DFT results

[DFT (PBEsol)] tetragonal CoNi4Al5 (P4/mmm): lowest optical phonon at the zone centre (negative if imaginary) = 102.2 cm⁻¹, resistivity from phonons at 300 K (in the basal plane) = 7.655 μΩ cm, resistivity from phonons at 300 K (along c) = 8.226 μΩ cm, electron-phonon coupling constant λ = 0.237, electrons' mean free path at 300 K = 16.65 nm